Calculated properties

[HSE06-D3(BJ)//r2SCAN+rVV10 with a ωB97M-V cluster correction] hydroxylated (101) face of α-cristobalite (SiO2) bearing 4.9 Q³ silanols per nm², etch step (*O)3SnF + HCl(g) → (*O)2SnClF···*OH (HCl adding across the Sn-O back bond; Sn in place of the reacting Si atom), cell area 1.63 nm² (remark: r2SCAN+rVV10 missed its lab check on barriers): intrinsic activation barrier (referenced to the adsorbed reactants) = 0.38 eV, relative TS energy (separated reactants = 0) = -0.10 eV, activation energy of the reverse reaction = 0.92 eV
[HSE06-D3(BJ)//r2SCAN+rVV10] unpassivated, adsorbate-free Si(001) surface, 2×1, reaction SiH3CH3(g) → SiH2CH3* + H* (dissociative adsorption) at facing atoms of two dimer rows (bare Si and bare Si), 2.36 nm² supercell (remark: r2SCAN+rVV10 missed its lab check on barriers; a lower path may exist; a state with two lone dangling bonds may have a lower, spin-polarized form): transition-state energy relative to the adsorbed state = -0.04 eV, saddle-point energy relative to the separated reactants = -0.77 eV, reverse reaction barrier = 1.38 eV, effective energy barrier (largest climb from any state to any later state on the path) = 0.00 eV